formula & case & method & shortest bond length between an Cl atom of the adsorbate and an Cu atom of the surface [angstrom] \\
\hline
WCl$_6$ on unpassivated, bare Cu(111) & coverage 1.14 per nm², intact & rev-vdW-DF2 & 2.35 \\